Computed values

1. beta-Si3N4 (P63/m), H on N's site, 2c (on the threefold axis) N site, neutral, H relaxed off the site, averaged over directions: HSE06 (partly with r2SCAN force constants) + T-matrix and Boltzmann transport (remark: the same calculation in r2SCAN missed its lab check; this method makes the pure crystal's conductivity far too high; rough, as an atom is too loosely held to be harmonic) lattice thermal conductivity at 300 K (1e17 defects/cm³) 204 W/(m K), lattice thermal conductivity at 300 K (1e18 defects/cm³) 199 W/(m K), lattice thermal conductivity at 300 K (1e19 defects/cm³) 164 W/(m K), lattice thermal conductivity at 300 K (1e20 defects/cm³) 79.1 W/(m K)
2. amorphous InGaZnO4 generated with a cooling rate of 270 K/ps, Zn atom (with a share of the trapped electrons; neighbours O at 1.96, 2.10 and 2.49 Å; nearest metal Ga at 2.60 Å; 2.11 Å from the defect) at an O vacancy holding one H (charge -1; as H on metal; the missing O was bonded to 2 In and 2 Zn; nearest metals Zn at 1.8 Å, In at 2.1 Å, Zn at 2.1 Å, In at 2.4 Å and Ga at 3.3 Å): r2SCAN ΔSCF (remark: not checked against measurements; a learned potential made the glass; it may ionize in a larger cell; metals trap two of the electrons, and in HSE06 such forms are almost never as stable as charge +1; without the cell's charged background, about 0.2 eV higher per unit of positive charge) core-level Zn 2p binding-energy shift (relative to its element's mean in the defect-free film) 0.12 eV
3. a free-standing (001) film of 6 cation layers cut from polar orthorhombic (Pca21) HfO2, polar axis c, with 1 × (3 O replaced by 2 N) on each face per 26 Å² cell, faces named by its polarization as cut: one-shot HSE06 on r2SCAN+rVV10 orbitals and geometries (remark: not checked against measurements; the film left that phase as it relaxed, and what it became depends on the search) excess energy per surface area (mean of both faces, relative to the crystal and free NH3 and H2O at 0 K) 4.604 J/m², energy relative to the bulk monoclinic (P21/c) phase and free NH3 and H2O at 0 K 1326.8 meV per cation
4. (101) surface of α-cristobalite SiO2 bearing 2.4 trimethylsiloxy and 2.4 OH groups per square nanometer, O atom (in O3; bonded to 2 O) of reacted O3 (turned into CH3O3 (with CH3 from the slab, on Si)), 0.61 nm⁻² coverage: r2SCAN ΔSCF on r2SCAN+rVV10 geometries (remark: not checked against measurements; one of several forms of this termination; other products may be lower) initial-state part of the O 1s shift (relative to O bonded to O in gaseous O3) -0.15 eV
5. 2H-MoSe2, F atom occupying a Se lattice site (F_Se): r2SCAN+rVV10 with HSE06 band edges (remark: this method missed its lab check on levels) zero phonon line (hole capture at charge 0) 0.79 eV, relaxation energy (hole capture at charge 0) 0.37 eV, mean phonon energy (hole capture at charge 0) 20 meV, lower bound on the Huang Rhys factor (hole capture at charge 0) 18.2, classical barrier to nonradiative capture (hole capture at charge 0) 0.12 eV, emission width at 300 K (hole capture at charge 0) 0.33 eV
6. Ru(0001) with 4.0 F per nm² on its terrace, etch step *RuO3 + *F → RuO3F(g) (the Ru is an adatom, and takes F from the terrace), 1.01 nm² cell: RPBE//r2SCAN+rVV10 (remark: not checked against measurements; other bonds change too; the path was followed in a higher electronic state) reaction energy (to the adsorbed products, before desorption) 0.37 eV
7. adjacent top–bottom S vacancy pair in free-standing monolayer 1T-ZrS2: HSE06 hybrid DFT (remark: the same atoms are lower as another defect; the spin is unsure; a carrier spreads over the cell; such sites, shapes and spins missed their lab check) net spin moment (charge +2) 2 μB, net spin moment (charge +1) 3 μB, net spin moment (charge 0) 4 μB
8. diffusion of the interstitial H along the Σ13 (510)[001] symmetric tilt grain boundary in diamond-cubic Si, charge 0: HSE06 hybrid DFT (remark: not checked against measurements) migration barrier (along [001]) 0.67 eV, migration barrier (along [1-50]) 0.63 eV, migration barrier in the easiest direction minus the bulk's 0.24 eV, migration barrier in the easiest direction minus the bulk's, plus the segregation energy -0.53 eV
9. CH2CHC(a) → CHCHC(a) + H(a) step on the C49-TiSi2(021) slab terminated by Si (bulk cell with a < c < b): rev-vdW-DF2 (remark: not checked against measurements) reaction energy (each species adsorbed separately) -0.24 eV
10. InCl3 on the fluorinated (111) surface of bixbyite In2O3 carrying 10.1 F atoms per nm², non-dissociative adsorption, θ = 0.56 nm⁻²: r2SCAN+rVV10 (remark: one of several forms of this termination; a bond of the surface opens) net Bader charge on the adsorbate 0.18 e, vacuum level shift on adsorption 0.13 eV
11. clean molybdenum (110) surface, Mo(CO)6 adsorbed on a full inhibitor layer of trimethoxy(phenyl)silane (bound by SiPh(OMe)3 → SiC9H13O3* + ½ H2; 1.3 per nm²), less one molecule per cell,, 1.54 nm² surface unit cell, gas-phase pressure of 10 Pa: transition-state theory on optB88-vdW//r2SCAN+rVV10 (remark: not checked against measurements; the adsorbed molecule has taken so much charge that it has all but reacted; with estimated vibrations) log10 of the equilibrium fractional coverage by the intact molecule, ignoring reactions (250 °C) 0.0
12. Si dangling bond back-bonded to three O atoms near the interface of SiO2 on Si0.75Ge0.25(001) strained to Si, 3.6 Å into the amorphous SiO2 from interface 2, total charge 0, reaction: Si-H + HF → Si-F + H2: HISS + transition-state theory with a kT/h prefactor (remark: one path at one site in one model; not checked against measurements) log10 of the zero-point-corrected forward rate per second (at 125 °C) -9.1, log10 of the zero-point-corrected forward rate per second (at 400 °C) 0.1
13. the gas-phase ion-pair formation e⁻ + SiH2(iBu) → SiH2⁻ + iBu⁺ (rearranged) + e⁻: B2GP-PLYP-D3(BJ)//ωB97X-D3(BJ) (remark: not checked against measurements) thermochemical threshold energy at 0 K 8.10 eV
14. a-GaZnO (Ga:Zn = 5:1), Zn atom (bonded to 4 O; 3.56 Å from the defect) at an O vacancy holding two H (charge +2; as one H on metal and a hydroxyl; the missing O was bonded to 3 Ga; nearest metals Ga at 1.8 Å, Ga at 1.9 Å, Ga at 2.2 Å, Ga at 3.4 Å and Ga at 3.7 Å): LAK on r2SCAN geometries (remark: such values missed their lab check; a learned potential made the glass) quadrupole coupling C_Q of ⁶⁷Zn 32.7 MHz
15. PMe3 adsorbed on hydroxylated α-Al2O3(0001), with 15.3 bridging OH per nm², coverage 0.73 per nm², intact: rev-vdW-DF2//r2SCAN+rVV10 (remark: not checked against measurements) adsorption energy (negative if bound) -0.57 eV
16. hydroxylated (111)-oriented MgO slab with 13.1 bridged OH groups per nm², Mg atom (bonded to 3 O of the surface) of the adsorbed product of the step O-H* + O-Mg(C5H5)* → (O)2Mg* + CpH (earlier: MgCp2 binds at O-H and loses Cp as CpH), 1.09 nm⁻² coverage: r2SCAN ΔSCF on r2SCAN+rVV10 geometries (remark: its lab check passed, but had no case like this; its calibration, in a metal, may not carry over; the product may have lower forms) core-level Mg 2p3/2 binding energy (from the vacuum level of the adsorbate-free surface, calibrated to one measured line) 53.22 eV
17. the aqueous reaction HF + SiF3(N(SiH3)2) → SiF4 + SiH3(NHSiH3), undissociated molecules at 1 mol/L in pure water, no explicit solvent: r2SCAN-D4/SMD//B3LYP-D4 (remark: checked against only a few measurements; the continuum hydrates HF too weakly) Gibbs energy of reaction at 25 °C -57.0 kJ/mol